Simulation summary

r²SCAN gives MgPtF6 (R-3) a volume per atom of 12.3 Å^3/atom.